Calculated properties

Formula  Case  Functional  Remark  Bond length Rh-H [Å]  Shortest bond length Rh-Rh [Å]  Longest bond length Rh-Rh [Å]  Bond length Rh-Si (to the adsorbate) [Å]
uncovered (111) face of rhodium  surface Rh atom (bonded to H and 9 Rh, and to Si of the adsorbate; 0.1 Å above the adsorbate-free surface's top heavy atom; one of 3 alike) beside reacted SiH3(NiPr2) (split into C6H14NSi (on Rh) and 3 × H (on Rh)), areal coverage of 1.01 per square nanometer  r2SCAN+rVV10  other products may be lower  1.78  2.67  2.76  2.28